{"formula": "O interstitial near the interface of noncrystalline SiO₂ on noncrystalline InGaZnO₄ (model 2)", "case": "1.1 Å deep in the a-SiO₂ layer measured from interface 2, with bonds to 1 In and 1 O when charged +1, and to 3 In when charged -2", "xc": "HSE06", "remark": "one site in one model; its depth differs with its charge; this method missed its lab check", "isotropic O-17 hyperfine coupling of the atom with the most spin (charge state +1) [MHz]": -45.2}